Simulation summary

With phonons alone in PBEsol, at 300 K, we obtain for HoPt (Cmcm) a mean free path of electrons at 300 K of 9.0 nm. Calculations on tetragonal Cu4 K1 Se3 (P4/mmm) with phonons alone in PBEsol, at 300 K yield a mean free path of electrons at 300 K of 4.7 nm. With phonons alone in r2SCAN, at 300 K, we obtain for tetragonal N5 Y4 Zr1 (I4/m) a mean free path of electrons at 300 K of 10.8 nm and a phonon-limited resistivity at 300 K of 23.08 μΩ cm. With phonons alone in PBEsol, at 300 K, we obtain for tetragonal O3 Sc10 Tl4 (I4/mmm) a mean free path of electrons at 300 K of 4.3 nm.